Simulation summary

LAK on r2SCAN geometries run on amorphous indium-zinc oxide (1:1 In:Zn), In atom (bonded to 5 O at 2.08 to 2.28 Å), defect-free, melt-quenched sample 5 (remark: such values missed their lab check, which had only other elements; a learned potential made the glass) finished: C_Q(¹¹⁵In) = 244 MHz
HSE06 on r2SCAN geometries run on amorphous In-Ga-Zn oxide (In:Ga:Zn = 2:1:2), O atom (bonded to 2 In, 1 Ga and 1 Zn; 3.22 Å from the defect) at an O vacancy (charge +2; the missing O was bonded to 1 In, 1 Ga and 2 Zn; nearest metals Ga at 2.1 Å, Zn at 2.4 Å, In at 2.6 Å, Zn at 2.8 Å and In at 3.1 Å) (remark: such values missed their lab check; a learned potential made the glass; includes a lasting rearrangement of the glass; the sign means little, as η is near 1) finished: electric quadrupole coupling constant C_Q of the O-17 nucleus = 1.58 MHz
r2SCAN+rVV10//rev-vdW-DF2 run on scission of surface-bound Al(C2H5)3Cl into surface-bound Al(C2H5)2Cl and C2H5 on the Al/Ru termination of RuAl(110) (remark: this method puts whole depositions too far uphill; a bond is so stretched that an adsorbate may be little more than its pieces; the slab's lower magnetic state isn't used) finished: reaction energy at infinite separation of the adsorbed species = -1.59 eV
DD-PBE0 on HSE06 geometries run on wurtzite AlN in P6_3mc, #186, Sb substitutional on N (SbN), charge +1, spin 1/2, about C3v symmetry, nucleus: Al with 3 N at 1.86 to 1.87 Å and 1 Sb at 2.39 Å, 2.39 Å from the atom with the most spin, mean of 3 alike finished: ²⁷Al quadrupolar coupling constant = 6.97 MHz, atomic spin population (Voronoi partitioning) = 0.018 electrons
PBE0-D3(BJ)/SMD//B3LYP-D4 run on hydrolysis of the Ge–Si bond in the SiGe cluster model GeH2(SiH3)-SiH3 by H2O in aqueous solution, pure water, 2 explicit water molecules added, direct reaction, no adduct formed (remark: this method missed its lab check; ωB97M-V's barriers for Ge and SiGe are far above those from measured etch rates) finished: Gibbs free energy barrier at 25 °C (largest rise from the reactants or any preceding minimum) = 201.6 kJ mol⁻¹, log10 k (Eyring, per bond, k in s⁻¹, 25 °C, pure water) = -22.5
rev-vdW-DF2//r2SCAN+rVV10 run on amorphous SiO2 with a surface OH concentration of 4.1 per nm², reaction O-H* + O-PCl2* → (O)2PCl* + HCl (later ligand exchange; following O-H* + PCl3 → O-PCl2* + HCl; the grafted P is bonded to one O of the surface), A = 1.45 nm² per surface cell (remark: not checked against measurements; one patch of a glass that a learned potential made) finished: reaction energy with products at infinite separation = 0.34 eV, ΔE_rxn (separated products, best site found) = 0.33 eV, reaction energy ΔE before by-product desorption, products adsorbed = 0.00 eV, E_des (product) = 0.33 eV
r2SCAN with HSE06 band edges run on zinc-blende CdS in F-43m, interstitial Ag, in the growth that favours it most, with chemical potentials relative to the elements of 0 eV for Ag (remark: a lower state may be missing; not checked against measurements) finished: formation energy (charge +1, Fermi level at VBM) = -0.35 eV, defect formation energy at mid-gap = 0.70 eV
rev-vdW-DF2 run on reaction Co(acac)3* → Co(CH3C(O)CHC(CH2)O)(acac)2* + H* on Si-terminated CoSi2(111) precovered with 4.0 CH3 per nm², 1.49 nm² cell, acac: acetylacetonate (remark: this method missed its lab check on clean surfaces' barriers; it binds differently on the clean surface) finished: transition-state destabilization relative to the clean surface, both energies referenced to the gas (positive = less stable) = 0.53 eV
r2SCAN meta-GGA run on Si(100)(2×1) with H–Si–Si–H dimers after taking up 1.7 × 10¹⁴ HF/cm², recoil ejection of H from the surface, H recoil perpendicular to and away from the surface, outermost site, 1 H–Si surface bond, cell area 1.18 nm², 0 K finished: hydrogen–silicon bond length to the surface before the kick = 1.49 angstrom, atoms-in-molecules (AIM) charge on the kicked H before the impulse = -0.59 e
HSE06 hybrid DFT run on interstitial O near the interface of SiO2 on 4H-SiC(11-20), 0.0 Å into the amorphous SiO2 from interface 1, bonded to 3 Si at charge +2, bonded to 2 Si at charge -2 (remark: one site in one model; the defect moves or rebonds away from this site; this method missed its lab check) finished: disproportionation energy U_eff for 2 D^q → D^(q+1) + D^(q−1), q = -1 = -1.60 eV
transition-state theory with Eckart tunneling on ωB97M-V//ωB97X-D3(BJ) run on the gas-phase abstraction Ni(Me-amd)2 + H → Ni(CH3NC(CH3)NCH2)(Me-amd) + H2, Me-amd: N,N'-dimethylacetamidinate (remark: not checked against measurements; spin-contaminated) finished: log10 per-collision reaction probability (HPL, 100 °C) = -2.9, log10 per-collision reaction probability (HPL, 200 °C) = -2.8, log10 per-collision reaction probability (HPL, 300 °C) = -2.7, log10 per-collision reaction probability (HPL, 400 °C) = -2.7
r2SCAN+rVV10 on rev-vdW-DF2 geometries run on clean Pd(111) single-crystal surface, ordered monolayer of the phosphonic acid C10H6F17O3P (R-PO(OH)2 → RPO3H* + ½ H2, R = 1H,1H,2H,2H-perfluorodecyl), coverage 2.54 molecules nm⁻², 1 per surface cell (remark: this kind of calculation missed its lab check; r2SCAN+rVV10's magnetism here may be an artefact; such changes were mostly too negative; without spin, though the layer may be magnetic) finished: Φ_coated − Φ_uncoated = 0.54 eV